First-principles data

Calculations on the reaction O-H* + Si3H8 → O-SiH2(SiH3)* + SiH4 on a-HfO2 with a surface OH coverage of 6.7 per nm² (surface cell area 1.19 nm²) with optB88-vdW//r2SCAN+rVV10 (remark: not checked against measurements; one patch of a glass that a learned potential made) yield a reaction energy (from the separated reactants to the adsorbed products) of -1.65 eV, a reaction energy (from the separated reactants to the separated products) of -1.12 eV and a desorption energy of the gaseous product of 0.52 eV.
With transition-state theory on ωB97M-V//r2SCAN+rVV10, we obtain for bis(ethylcyclopentadienyl)ruthenium adsorbed on a full inhibitor layer of (tert-butyl)(dimethylamino)dimethylsilane (bound by SiMe2(tBu)(NMe2) + H* → SiC6H15* + C2H7N; 2.1 per nm²) on a-SiO2 with a surface OH coverage of 4.1 per nm² (lateral cell area 1.45 nm², under 10 Pa of gas) (remark: not checked against measurements; one patch of a glass that a learned potential made; the slab has a lower form; with estimated vibrations) a log10 of the equilibrium fractional coverage by the intact molecule, ignoring reactions (250 °C) of -6.1.
With optB88-vdW//r2SCAN+rVV10, we obtain for the reaction C2H5S2* → C2H5S* + S* at a full inhibitor layer of 1,2-ethanedithiol (bound by ethanedithiol → C2H5S2* + ½ H2; 3.4 per nm²) on bare W(110) (1.48 nm² cell) (remark: r2SCAN+rVV10 missed its lab check on layers' densities and losses) an activation barrier of 0.24 eV.
Calculations on the reaction Ru(cymene)(chd) → Ru(cymene)* + chd* (Ru(cymene)(chd) = (1,3-cyclohexadiene)(p-cymene)ruthenium) at a full inhibitor layer of acetic acid (bound by AcOH → C2H3O2* + ½ H2; 5.6 per nm²), less one molecule per cell, on TiN(100) (clean surface) (surface cell area 1.78 nm²) with optB88-vdW//r2SCAN+rVV10 (remark: not checked against measurements; from a constrained structure, not a true saddle) yield a transition-state energy (relative to the separated reactants) of 4.00 eV and an activation barrier (from the adsorbed state) of 5.27 eV.
With transition-state theory on rev-vdW-DF2//r2SCAN+rVV10, we obtain for the reaction RuO4 → RuO3* + O* at a full inhibitor layer of diethyl sulfide (bound by Et2S → C2H5S* + C2H5*; 2.5 per nm²), less one molecule per cell, on clean Ru(0001) surface (lateral cell area 1.57 nm², under 10 Pa of gas) (remark: not checked against measurements; a structure isn't fully relaxed; from a constrained structure, not a true saddle; the inhibitors move aside, over an unknown barrier; the product can fall back, so it assumes a further step that takes 1 s; with estimated vibrations) a log10 of the net rate per site in s⁻¹, ignoring competing reactions (150 °C) of 1.6, a log10 of the net rate per site in s⁻¹, ignoring competing reactions (250 °C) of 1.4 and a log10 of the net rate per site in s⁻¹, ignoring competing reactions (350 °C) of 1.3.
Calculations on the reaction Mo(CO)6 → Mo(CO)5* + CO* (and then CO leaves to the gas) on Cl-covered Cu(100) (θ = 0.5 ML, fourfold hollow, c(2×2)) (surface cell area 1.01 nm²) with RPBE//r2SCAN+rVV10 (remark: r2SCAN+rVV10 missed its lab check on barriers) yield an activation barrier (from the adsorbed state) of 1.79 eV and a transition-state energy (relative to the separated reactants) of 2.05 eV.
With ωB97M-V//r2SCAN+rVV10, we obtain for tricarbonyl(2,3-dimethylbutadiene)ruthenium adsorbed on bare a-Al2O3 (surface cell area 1.11 nm²) (remark: not checked against measurements; one patch of a glass that a learned potential made) a molecular adsorption energy (negative if bound) of -1.15 eV.
With r2SCAN+rVV10, we obtain for tricarbonyl(trimethylenemethane)ruthenium adsorbed on a full inhibitor layer of 3-hexyne (bound by hexyne + H* → C6H11*; 2.7 per nm²) on amorphous WO3 slab with a surface OH density of 4.1 per nm², modeling the native oxide on tungsten (surface cell area 1.46 nm²) (remark: one patch of a glass that a learned potential made) a shortest distance from the molecule's H to an inhibitor's H of 2.17 Å, a height of the precursor's Ru above the undisturbed layer's top heavy atom of 0.6 Å and a net Bader charge of the adsorbed molecule of -0.01 e.
Calculations on H2 adsorbed on β-Si3N4(0001) with 6.0 OH and 6.0 NH per nm², carrying the product of O-H* + RuCpEt(CO)2 → O-Ru(C5H5)(CO)2* + C2H6 (surface cell area 1.50 nm²) with ωB97M-V//r2SCAN+rVV10 (remark: not checked against measurements; the slab has a lower form) yield a molecular adsorption energy (negative if bound) of -0.10 eV.
Calculations on the reaction [C6H5N]H* + Si(NCO)4 → [C6H5N]Si(NCO)3* + HNCO at a full inhibitor layer of aniline (bound by aniline → C6H6N* + ½ H2; 2.6 per nm²) on clean Mo(110) surface (surface cell area 1.54 nm²) with r2SCAN+rVV10 (remark: not checked against measurements) yield a reaction energy (from the separated reactants to the adsorbed products) of 0.41 eV and a reaction energy (from the separated reactants to the separated products) of 0.10 eV.